First-principles data

PBEsol predicts that a neutral Au-on-In antisite in PdAu3Cu2In3 (P-62m) (27-atom cell, from the pure elements) has an energy of formation of 0.1 eV.
MACE-MPA-0 (machine-learned potential) predicts that a neutral vacancy on the Cl sublattice in ordered LiCl0.5Br0.5 (P-4m2) (32-atom supercell, elemental reference states) has an energy of formation of 3.4 eV.
PBEsol gives a neutral vacancy on the C sublattice in Sc3CAs (Cmcm) (30-atom supercell, elemental reference states) an energy of formation of 1.4 eV.
r2SCAN+rVV10 predicts that a neutral Ir-on-Ag antisite in Ba2IrAgC (P4/mmm) (30-atom cell, from the pure elements) (remark: doubtful: it includes the strain energy of another functional's geometry) has an energy of formation of 1.2 eV.